Task: estimate the r2SCAN result for the Mn-O pair (Mn on Rh's site and interstitial O) in Rh (Fm-3m) (108-site supercell, 1.81 Å apart, sharing no host neighbours, O beside 3 Rh).
Answer: magnetic moment on the Mn atom 3.35 μB and magnetic moment on the O atom 0.03 μB

Q: What does RPBE on r2SCAN geometries give for Mn interstitial migration in hexagonal Ti3SiC2 (P63/mmc)?
A: The Mn magnetic moment in the lowest-energy configuration is 1.08 μB.